According to HSE06 on r2SCAN geometries, an O atom (bonded to 1 In, 1 Ga and 1 Zn; 2.72 Å from the defect) at an O vacancy (charge +2; the missing O was bonded to 2 In, 1 Ga and 1 Zn; nearest metals Zn at 2.5 Å, In at 2.5 Å, Ga at 2.7 Å, In at 2.8 Å and Zn at 3.1 Å) in non-crystalline InGaZnO$_4$ (remark: such values missed their lab check; a learned potential made the glass) has a C_Q(¹⁷O) of 5.16 MHz.